Simulation summary

formula & symmetry & case & experiment & theory & remark & effective mass of electrons [m0] \\
\hline
Pb3 S2 Se4 Zn3 & Cm & - & - & DFT-r2SCAN & - & 0.47 \\
ordered In0.5Ga0.5Se & P3m1 & - & - & r²SCAN+D3(BJ) & - & 0.13 \\
AgSc4AlSe8 & P-42m & - & - & DFT-HSE06 & doubtful & 1.90 \\
gahnite (zinc aluminate) & - & uniaxially strained by +1% along [110], zero transverse strain & - & LAK & - & 0.37 \\
Ir1 K1 S2 & P63/mmc & - & - & WC & - & 0.40 \\
LuI3 & P63/m & +1.8% shear strain between [0001] and [11-20] & - & r²SCAN+D3(BJ) & doubtful: the differences between the cells may be largely numerical noise or rounding & 0.78 \\
zinc oxide & P3m1 & [11-20] axis strained uniaxially by +1.2% & unstrained ZnO (phase not stated): electron mass 0.24 m_e (single crystal, bare mass, magnetic field perpendicular to c, cyclotron resonance) & DFT (LDA) & - & 0.15 \\
C14H24Sn2 & C2/m & - & - & DFT (LDA) & doubtful & 1.84 \\
SrTa2V2O11 & Cm & - & - & DFT-PBEsol & - & 1.00 \\
carbon dioxide & R-3c & under an applied pressure of 1 GPa & - & PBEsol+D4 & - & 0.73 \\
TiWO5 & Pmc21 & +1.5% uniaxial strain along [100], other dimensions held & - & vdW-DF2 & - & 1.04 \\
ordered Cs0.5K0.5InF3 & R3 & under biaxial strain of +1.6% in the (10-10) plane & - & DFT-r2SCAN & doubtful & 0.88 \\